compound, symmetry, case, theory, remark, result
monoclinic strontium vanadium fluoride SrVF6, C2/m, at the lattice parameters of SrMoF6, BLYP, -, computed band-gap energy 0.19 eV
tetragonal C24H20Si, P-421c, "biaxially strained by +1% in the (110) plane, cell otherwise fixed", r2SCAN+D3(BJ)-ATM, -, computed minimum direct band gap 4.399 eV
orthorhombic ruthenium cobalt silicide RuCo3Si8, Cmmm, -, DFT (r2SCAN), -, DOS within ~0.4 eV of EF 0.382 states/eV per atom
Cu2AuGaSe4, I-42m, +1% biaxial strain in the (100) plane, DFT (LDA), "doubtful: the average over energy may be far from the value at the Fermi level itself, and can even change the other way", DOS within ~0.2 eV of EF 0.618 states/eV per atom
monoclinic Br1 C1 I1 N1 P1 Pb2, Pm, -, MACE-MPA-0 (machine-learned potential), -, atomic volume 30.5 Å³/atom
Sn3S2Te4, P3m1, -, r2SCAN+D3(BJ), -, density ρ 5.888 g/cm3; mean nearest-neighbour (NN) spacing 2.807 Å; length of lattice vector a 3.963 Å; cell parameter along the c axis 19.30 Å; first-shell ⟨d⟩ at the Sn site 2.800 Å
rhombohedral lead cadmium tin telluride Pb2CdSnTe4, R-3m, -, HISS, -, atomic volume 32.0 Å³/atom
WCoPt2, I4/mmm, spins alternating (001) planes, SOGGA11, -, DOS within ~0.4 eV of EF 1.138 states/eV per atom; largest single-site spin moment (m_max) 0.000 Bohr magnetons
orthorhombic gold copper aluminum telluride Au2CuAlTe4, Aem2, at 0.5 GPa, DFT (r2SCAN), -, computed band-gap energy 0.00 eV
cubic intermetallic NbRh2Zn, Fm-3m, -, AM05, -, DOS within ~0.2 eV of EF 0.794 states/eV per atom; mean Fermi velocity ⟨vF⟩ 2.678 10⁵ m/s
trigonal intermetallic Ru6PtNi2, P-3m1, at 6 GPa, HISS, -, DOS within ~0.2 eV of EF 0.778 states/eV per atom
rhombohedral Po3 Se8 W1, R-3m, -, DFT (LDA), doubtful: it includes the strain energy of another functional's geometry, formation enthalpy -0.06 eV atom⁻¹